We ran r²SCAN+rVV10 on the band of the bend of OH bonded to two Al (the 3rd highest in wavenumber of 3 such; one mode per cell) at the reacting site before the step O-H* + SiMe3(NMe2) → O-SiMe3* + HNMe2 on hydroxylated α-Al2O3(0001) (15.3 bridging OH/nm²) (1.4 nm² supercell) (remark: such values missed their lab check in r2SCAN+rVV10; less sure, as it couples to atoms that were held) and found that its vibrational frequency in the harmonic approximation is 761 1/cm and its vibrational wavenumber in the harmonic approximation with hydrogen exchanged for deuterium is 606 1/cm.
We ran RPBE on a Se vacancy paired with H at an interstitial site in 2H-Se2W (space group P6_3/mmc) (2H polytype, at the measured lattice, charge +1, C3v symmetry, local vibrational mode: the highest of 2) and found that its vibrational frequency in the harmonic approximation is 1018 1/cm.
We ran RPBE at r²SCAN's lattice on H at an interstitial site paired with H at an interstitial site in zincite (OZn) (charge 0, C3v symmetry, local vibrational mode: the highest of 3, mainly a stretch of H-H) and found that its vibrational frequency in the harmonic approximation is 4194 1/cm.
We ran r²SCAN+rVV10 on the band of the skeletal bend at Mo bonded to three N and O (mixed with the skeletal bend at C bonded to three C and N; the lower in wavenumber of 2 such; 2 modes per cell) at the reacting site after the step O-H* + Mo(NtBu)2(NMe2)2 → O-Mo(NtBu)2(NMe2)* + HNMe2 on alpha-cristobalite SiO2 (101) surface carrying 4.9 × 10¹⁴ single silanols/cm² (1.6 nm² supercell) (remark: such values missed their lab check in r2SCAN+rVV10; the product may have lower forms; less sure, as it couples to atoms that were held) and found that its intensity-weighted average harmonic wavenumber is 527 1/cm and its vibrational wavenumber in the harmonic approximation with hydrogen exchanged for deuterium is 489 1/cm.
We ran RPBE at r²SCAN's lattice on a substitutional Be dopant in c-Si (charge -2, Td symmetry, local vibrational mode: the only one, 3-fold degenerate) and found that its harmonic vibrational frequency (64-site supercell, single k-point) is 615 1/cm.
We ran ωB97X-D3(BJ) on gaseous BClBr (name: bromochloroboron) and found that its ω_1 (harmonic, 3 modes in ascending order) is 230 1/cm, its ω_2 (harmonic, 3 modes in ascending order) is 626 1/cm and its ω_3 (harmonic, 3 modes in ascending order) is 961 1/cm.
We ran PBEsol at r²SCAN's lattice on a Mg-on-Si substitution paired with a N vacancy in β-N4Si3 (space group P6_3/m) (charge -1, Cs symmetry, local vibrational mode: the highest of 2, mostly of atoms other than the defect's Mg) and found that its vibrational frequency in the harmonic approximation is 1180 1/cm.
When gaseous NbS2 (name: niobium disulfide) is calculated with ωB97X-D3(BJ), the ω_1 (harmonic, 3 modes in ascending order) is 177 1/cm, the ω_2 (harmonic, 3 modes in ascending order) is 586 1/cm and the ω_3 (harmonic, 3 modes in ascending order) is 591 1/cm.
When the band of the O-H stretch of OH bonded to Hf (3 modes per cell) on hydroxyl-terminated monoclinic HfO2(-111) with 2.3 terminal and 2.3 bridged OH per nm² plus 2.3 coadsorbed H2O per nm² (1.3 nm² supercell) is calculated with r²SCAN+rVV10 (remark: such values missed their lab check in r2SCAN+rVV10), the intensity-weighted average harmonic wavenumber is 3800 1/cm, the anharmonic wavenumber estimated from a Morse potential is 3614 1/cm and the vibrational wavenumber in the harmonic approximation with hydrogen exchanged for deuterium is 2766 1/cm.
When gaseous ZrO(OH) (name: hydroxooxozirconium) is calculated with ωB97X-D3(BJ), the ω_1 (harmonic, 6 modes in ascending order) is 206 1/cm, the ω_2 (harmonic, 6 modes in ascending order) is 489 1/cm, the ω_3 (harmonic, 6 modes in ascending order) is 500 1/cm, the ω_4 (harmonic, 6 modes in ascending order) is 690 1/cm, the ω_5 (harmonic, 6 modes in ascending order) is 989 1/cm and the ω_6 (harmonic, 6 modes in ascending order) is 3949 1/cm.
When the band of the bend of OH bonded to Ta (the 2nd highest in wavenumber of 3 such; 2 modes per cell) on a-Ta2O5 (4.7 OH/nm²) (1.3 nm² supercell) is calculated with rev-vdW-DF2 (remark: such values missed their lab check in r2SCAN+rVV10; one small patch, and a learned potential made the glass), the intensity-weighted average harmonic wavenumber is 589 1/cm.
When the band of the in-plane vibration of H bonded to three Co (the 2nd highest in wavenumber of 4 such; 19 modes per cell) on Co(0001), with a full layer of H in fcc hollows (0.8 nm² supercell) is calculated with PBEsol (remark: such values missed their lab check in r2SCAN+rVV10), the intensity-weighted average harmonic wavenumber is 1058 1/cm.